DFT-PBEsol gives Ba5P4 (Cmce) (+3% biaxial strain in the (001) plane, other dimensions held) (remark: without LO-TO splitting) a top optical phonon of 363 cm-1.
AM05 gives CaMgRh2O2 (Fmmm) a volume of 14.2 Å³/atom.
DFT-PBEsol gives CNRuW (I41md, tetragonal) a volume of 10.5 Å³/atom.
DFT-r2SCAN gives HfNbMo3 (R3m) a phonon-limited resistivity at 300 K of 11.5 μΩ cm.
DFT-r2SCAN predicts that InPd3 (Pm-3m, cubic) (+1.5% (111) biaxial strain, out-of-plane dimension fixed) has a mean distance to the nearest neighbour of 2.842 Å, a shortest distance from In to its first shell of neighbours of 2.842 Å and a longest distance from In to its first shell of neighbours of 2.870 Å.
DFT-r2SCAN predicts that InPtTa (F-43m, cubic) has a calculated smallest direct gap of 1.234 eV.
DFT-PBEsol predicts that MgCd2Se3 (Cmc21) (remark: doubtful) has a mean electronic relative permittivity of 6.336 and a long-wavelength refractive index (mean over directions) of 2.517.
r²SCAN+rVV10 predicts that PdPtSe4 (P21/c, monoclinic) ((001) biaxial strain, ε = +1.5%) has an energy relative to the unstrained cell of 5.107 meV/atom and a mean in-plane stress, positive in tension of 2.424 GPa.
PET-OMat-S (machine-learned potential) predicts that Ge4SiSn3 (Cm, monoclinic) ([001] axis strained by +3%, remaining dimensions unchanged) (remark: without LO-TO splitting) has a top optical phonon of 314 cm-1.
r²SCAN-L gives As4Cd3HgSb4 (R3m, rhombohedral) ((0001) biaxial strain, ε = +3%) a volume of 28.3 Å³/atom.
HSE06+BSE gives F6InY (Fm-3m, cubic) a binding energy of the lowest direct exciton of 2.388 eV, an energy of the lowest bright exciton of 6.344 eV and a refractive index at 589 nm with excitons of 1.482.
r²SCAN+D3(BJ) gives BiF8MgSb (Cm, monoclinic) a calculated smallest direct gap of 5.175 eV.